Task: estimate the r2SCAN result for Ta replacing W (Ta_W) (site 1 of 2) in WMn3O6 (R-3, #148) (1 in 4) (remark: not the ground state).
Answer: refractive index at 589 nm 2.037 and refractive index at 193 nm 2.130

Q: What does PBEsol give for molybdenum digermanide (MoGe2) (P6_222, #180) (remark: doubtful: two programs disagree under PBEsol)?
A: The refractive index at 589 nm is 4.969.

Q: What does r2SCAN give for AgGaS2 (I4/mcm) (remark: doubtful)?
A: The refractive index at 589 nm is 2.908 and the extinction coefficient at 589 nm is 0.048.
As measured, AgGaS2 (chalcopyrite, I-42d) has a refractive index of 2.4.